Calculated properties

[r2SCAN meta-GGA] DyRhGe (Pnma): elastic constant (C11) = 205 GPa, elastic constant (C12) = 73.3 GPa, elastic constant (C13) = 92.4 GPa, elastic constant (C22) = 216 GPa, elastic constant (C23) = 118 GPa, elastic constant (C33) = 179 GPa
[r2SCAN+rVV10 shifted to the HSE06 gap] CaLaAgTe3 (P21/m, monoclinic): refractive index at 589 nm (at 29° from a) = 3.34, refractive index at 589 nm (along b) = 3.41, refractive index at 589 nm (at 16° from c) = 3.51
[r2SCAN+rVV10] C9H4I2OS2 (P21/c, monoclinic): field gradient Vzz (O) = -17.6 ×10²¹ V/m², field gradient's asymmetry (O) = 0.18, quadrupole coupling size (O) = 10.9 MHz, highest NQR line (O) = 3.24 MHz
[r2SCAN meta-GGA] Au2InGaO6 (C2/c, monoclinic): electrons per atom (filled shells, Au 5d) = 8.8, band centre from the valence band top (filled shells, Au 5d) = -3.97 eV, electrons per atom (filled shells, In 5s) = 0.6, band centre from the valence band top (filled shells, In 5s) = -5.37 eV, electrons per atom (filled shells, In 5p) = 0.7, band centre from the valence band top (filled shells, In 5p) = -3.84 eV
[HSE06 hybrid DFT] C7H17NO7S (P-1): calculated band gap = 7.22 eV
[r2SCAN meta-GGA] Y3Ga4Al4 (Immm, orthorhombic): states at the Fermi level = 0.38 per eV per atom
[r2SCAN meta-GGA] Ni5Rh4Cu (C2/m, monoclinic): site moments (Cu) = 0.11 μB
[r2SCAN meta-GGA] PdIr5S8 (F-43m, cubic): absorption of a small sphere in water (400 to 700 nm) = 11 μm²/μm³, absorption of a small sphere in water (700 to 1350 nm) = 12 μm²/μm³
[r2SCAN meta-GGA] Ir3ZnAl2 (P4/mmm, tetragonal): shear modulus = 131 GPa, Young's modulus = 334 GPa, Poisson ratio = 0.27, density = 14.4 g/cm³, hydrostatic bulk modulus = 245 GPa, universal anisotropy index = 0.04
[r2SCAN+rVV10] HgBiAs (Cmcm, orthorhombic): elastic constant (C44) = 2.9 GPa, elastic constant (C55) = 13.2 GPa, elastic constant (C66) = 19.8 GPa
[r2SCAN+U] K2NiMo2O8 (Cmce): largest spin moment within a sphere = 1.69 μB, best other order less best altermagnet = -3.7 meV per magnetic atom
[r2SCAN+rVV10 shifted to the HSE06 gap] Be(NH3)2Cl2 (P21/c): refractive index at long wavelengths = 1.59, electronic permittivity = 2.54, refractive index at 589 nm = 1.61, birefringence at long wavelengths = 0.005, birefringence at 589 nm = 0.005, Abbe number = 58
[r2SCAN meta-GGA] Ca4Ag2Au (R-3m, rhombohedral): mean Bader charge (Ca) = 1.31 e, mean Bader charge (Ag) = -1.74 e, mean Bader charge (Au) = -1.74 e
[r2SCAN+rVV10] HgSn2Bi2 (P4/mbm): interband ε2 (3 eV) = 12, interband ε2 (5 eV) = 3.1
[r2SCAN+rVV10] FrFe2S3 (Cmcm, orthorhombic): distance to the next valence band of its spin = 0.00 eV
[HSE06 hybrid DFT] Cs2GeO3 (P21/c, monoclinic): calculated band gap = 4.78 eV